Calculated properties

Al2Te2Se (Cmc21) by r2SCAN+rVV10 => mean atomic volume 29.9 A^3/atom
Ga2S3 (I41/amd) by r2SCAN => magnetization M 0.00 μB/atom
KLiAgSbS4 (P-42_1m) by r2SCAN => B0 31 GPa
B2TeO6 (P21/c) by r2SCAN+D4 => mean atomic volume 10.6 A^3/atom
Zr11C8 (P2/m) by r2SCAN => mass density 5.87 g/cm^3, atomisation energy per atom 7.30 eV atom⁻¹, N(EF) 0.268 per eV per atom
Sr6Pb12(OH)4S15Br2 (C2/m) by HSE06 => theoretical band gap Eg 1.42 eV
Hf2N2Te (Immm) by HSE06 => theoretical smallest direct band-gap energy Eg,dir 1.65 eV, theoretical band gap in the presence of spin-orbit coupling 1.55 eV
Cu6NbO8(001) slab (I422) by r2SCAN => E_surf 0.55 J/m²